Simulation summary

With r²SCAN+U, we obtain for NiMn$_{15}$O$_{32}$ [No. 166] an effective hole mass parallel to the ab plane of 8.8 m_0 and an effective hole mass along the crystallographic c axis of 8.4 m_0.

With DFT-r2SCAN, we obtain for YMg$_{2}$Sn$_{2}$ [No. 63] a real part of the dielectric function at 633 nm of -3.4 and an imaginary relative permittivity (2nk) at 633 nm of 26.

With DFT-r2SCAN, we obtain for SrGe(PO$_{4}$)$_{2}$ [No. 15] an n-type DOS effective mass of 0.67 m_0, an effective conduction band density of states (300 K) of 1.4e+19 per cm³, an energy offset of the second conduction band from the first of 0.27 eV, a hole effective mass m$_{h}$* of 2.2 m_0, a hole DOS effective mass of 2.8 m_0 and a valence band effective density of states N$_{v}$ at 300 K of 1.2e+20 per cm³.

With r²SCAN+rVV10 shifted to the HSE06 gap, we obtain for GeF$_{2}$ (germanium difluoride) [No. 62] a long-wavelength refractive index of 1.74, an optical dielectric constant of 3.01, a refractive index at a wavelength of 589 nm of 1.77, a long-wavelength Δn of 0.078, a birefringence at a wavelength of 589 nm of 0.093 and a constringence of 28.